Simulation summary

DFT-PBEsol predicts that hexagonal copper scandium oxide (P6$_3$/mmc) (lattice fixed to that of CuGaO$_2$) (remark: without LO-TO splitting) has a top zone-centre optical mode of 831 cm-1. DFT-PBE gives hexagonal Mn$_3$Co$_3$AsP$_2$ (P$\bar{6}$2m) (shear strain of +2.25% between the [1$\bar{1}$00] and [11$\bar{2}$0] directions) a total density of states (TDOS) at E$_F$ of 0.487 states/eV per atom, a spin polarization near E$_F$ of -46.51 %, a maximum local spin moment of 2.871 μ_B, an E(ε) − E(0) of 1.670 meV/atom and a shear component of the stress tensor of 2.004 GPa.